{"compound": "Cu₂Ag₂EuLaGe₄", "space_group": "C222", "system": "on the lattice of SrEuAg2Cu2Ge4", "method": "HSEsol", "DOS within ~0.2 eV of EF [states/eV per atom]": 0.237, "spin polarization near EF [%]": 5.21, "largest atomic spin magnetic moment [Bohr magnetons]": 6.937}
{"compound": "Au₃Li₄Sb", "space_group": "I4/mmm", "method": "HSE06", "DOS within ~0.2 eV of EF [states/eV per atom]": 0.167, "stiffness matrix element C11 [GPa]": 101.7, "stiffness matrix element C12 [GPa]": 37.25, "stiffness matrix element C13 [GPa]": 36.97, "stiffness matrix element C33 [GPa]": 71.88, "stiffness matrix element C44 [GPa]": 42.26}
{"compound": "AuCuNiSn", "space_group": "Ama2", "method": "PBEsol", "DOS within ~0.2 eV of EF [states/eV per atom]": 0.457}
{"compound": "CuPtSr₂", "space_group": "P6₃/mmc", "system": "+1.5% biaxial strain in the (0001) plane", "method": "r2SCAN", "DOS within ~0.2 eV of EF [states/eV per atom]": 0.662, "strain energy [meV/atom]": 4.425, "half-trace of the in-plane stress tensor (compression negative) [GPa]": 1.471}
{"compound": "SnZrSe₂Te₂", "space_group": "P-3m1", "method": "v2-sregTM", "DOS within ~0.2 eV of EF [states/eV per atom]": 0.173}
{"compound": "Ga₄CuIr₃La₂", "space_group": "P-4m2", "system": "-2% biaxial strain in the (110) plane", "method": "optPBE-vdW", "DOS within ~0.2 eV of EF [states/eV per atom]": 0.721}
{"compound": "TiPt6Sn", "space_group": "P4/mmm", "method": "vdW-DF", "DOS within ~0.2 eV of EF [states/eV per atom]": 0.359}
{"compound": "Co₄Fe₄N", "space_group": "I4/mmm", "system": "+3.6% shear strain between [110] and [001]", "method": "PBEsol", "DOS within ~0.2 eV of EF [states/eV per atom]": 1.006, "spin polarization near EF [%]": -52.07, "largest atomic spin magnetic moment [Bohr magnetons]": 2.425, "strain energy [meV/atom]": 4.123, "shearing stress (τ) [GPa]": 3.588}